{"formula": "MgO", "case": "silver substituting for magnesium (Ag_Mg), charge +2, spin 1/2, about D4h symmetry, nucleus: Ag with 6 O at 2.02 to 2.17 Å, part of the defect and with the most spin", "xc": "r2SCAN on HSE06 geometries", "remark": "transition-metal guests' couplings missed their lab check; the orbital term is left out, and may be large", "anisotropic ¹⁰⁷Ag hyperfine constant b (A_∥ = a + 2b) [MHz]": -21.1}
{"formula": "ZnO", "case": "silver–sodium defect pair (Ag_Zn–Na_Zn), charge 0, spin 1, about Cs symmetry, nucleus: Ag with 4 O at 2.06 to 2.13 Å, part of the defect and with the most spin", "xc": "DD-PBE0 on HSE06 geometries", "remark": "transition-metal guests' couplings missed their lab check; the orbital term is left out, and may be large", "anisotropic ¹⁰⁷Ag hyperfine constant b (A_∥ = a + 2b) [MHz]": 5.94}